Calculated properties

RPBE//rev-vdW-DF2 run on an adlayer of CH3C on Al-terminated θ-CuAl2(001), 1.46 nm² cell (remark: not checked against measurements) finished: E_f per adsorbate at 0.7 nm⁻² (average, referenced to CH4(g) and H2(g)) = 1.96 eV, E_f per adsorbate at 2.7 nm⁻² (average, referenced to CH4(g) and H2(g)) = 1.97 eV
rev-vdW-DF2 run on atomic bromine adsorbed as a layer on Si-terminated tetragonal WSi2(112), 1.24 nm² of surface per periodic cell (remark: not checked against measurements; the surface itself rearranges) finished: average formation energy per adsorbate at a coverage of 5.6 nm⁻², relative to gas-phase Br2 = -1.82 eV, average formation energy per adsorbate at a coverage of 6.4 nm⁻², relative to gas-phase Br2 = -1.72 eV, average formation energy per adsorbate at a coverage of 8.0 nm⁻², relative to gas-phase Br2 = -1.56 eV, average formation energy per adsorbate at a coverage of 9.6 nm⁻², relative to gas-phase Br2 = -1.38 eV
optB88-vdW//rev-vdW-DF2 run on overlayer of NH on the N-terminated (10-11) surface of ε-TaN, 1.12 nm² of surface per periodic cell (remark: not checked against measurements; the surface itself rearranges; lies above a mixture of thinner and denser layers in rev-vdW-DF2) finished: E_f per adsorbate at 10.7 nm⁻² (average, referenced to NH3(g) and H2(g)) = -0.10 eV
RPBE//rev-vdW-DF2 run on Al(CH3) adlayer on the Ru(10-11) surface, 0.93 nm² of surface per periodic cell (remark: not checked against measurements) finished: integral formation energy per adsorbate at 1.1 nm⁻², Al(s)/CH4(g)/H2(g) references = -1.08 eV, integral formation energy per adsorbate at 2.2 nm⁻², Al(s)/CH4(g)/H2(g) references = -1.09 eV, integral formation energy per adsorbate at 5.4 nm⁻², Al(s)/CH4(g)/H2(g) references = -1.02 eV, integral formation energy per adsorbate at 6.5 nm⁻², Al(s)/CH4(g)/H2(g) references = -0.94 eV, integral formation energy per adsorbate at 7.6 nm⁻², Al(s)/CH4(g)/H2(g) references = -0.82 eV, integral formation energy per adsorbate at 8.6 nm⁻², Al(s)/CH4(g)/H2(g) references = -0.71 eV